DFT results

Q: What does PW91 give for Pd2AuAg in C2/m (remark: doubtful: it includes the strain energy of another functional's geometry)?
A: The E_f is -0.07 eV/atom.